Simulation summary

Within PBE, PtPdSi₂ (space group Pmc2₁, #26) is found to have a lattice constant a of 3.571 Å, a lattice constant b of 6.067 Å, a lattice constant c of 5.619 Å, a density of 9.757 g/cm³ and a mean distance to the nearest neighbour of 2.445 Å.
MgBi2HfO6 (space group R3) was studied in MACE-MPA-0 (machine-learned potential), where its volume equals 14 Å³/atom.
Within LDA, Na₄SSe (space group P4/mmm, #123) (-1% (001) biaxial strain) (remark: doubtful) is found to have a hole mass (harmonic mean over directions) of 0.746 m_e.
Ru4GeSi3 (space group Pm) (on the lattice of Pt4GeSi3) was studied in r2SCAN+rVV10, where its density of states within about 0.2 eV of the Fermi level equals 0.873 states/eV per atom.
Ta₂CrMoP₄ (space group P3m1, #156) was studied in rSCAN, where its density of states within about 0.2 eV of the Fermi level equals 0.511 states/eV per atom.
NbVN₂ (space group Pmmn, #59) was studied in PBE, where its density of states within about 0.4 eV of the Fermi level equals 0.305 states/eV per atom and its energy relative to the P-6m2 order equals -25.81 meV/atom.
SiO₂ (space group P6₅22, #179) was studied in SevenNet-l3i5 (machine-learned potential), where its formation energy equals -2.8 eV/atom. In experiments on SiO2 (α-quartz, P3121), the formation enthalpy is -910.4 kJ/mol, or -3.145 eV/atom (single crystal, 298 K).
Within MACE-MPA-0 (machine-learned potential), Co2GeSi (space group P21) (+4.5% shear strain between [001] and [010]) is found to have an energy relative to the unstrained cell of 8.057 meV/atom and a shear stress of 4.955 GPa.
Ti₃Ni₂Al₄ (space group C222, #21) was studied in SevenNet-l3i5 (machine-learned potential) (remark: without LO-TO splitting), where its highest zone-center phonon frequency equals 344 cm-1.
Pb₂GeSn (space group R3m, #160) was studied in r2SCAN, where its volume equals 35 Å³/atom.
ZnTiTeO₆ (space group Cm, #8) was studied in MACE-MPA-0 (machine-learned potential), where its lowest optical phonon at the zone centre (negative if imaginary) equals -103.3 cm⁻¹.
Na₂Ti₂Sb₂O (space group I4/mmm, #139) (-1.2% (001) biaxial strain) was studied in MACE-MPA-0 (machine-learned potential), where its energy relative to the unstrained cell equals 2.978 meV/atom and its mean in-plane stress, positive in tension equals -2.000 GPa.